DFT results

crystal; symmetry; method; volume per atom [Å³/atom]
ordered Sn0.5Si0.5HfO4; Cmmm; DFT (r2SCAN); 11.2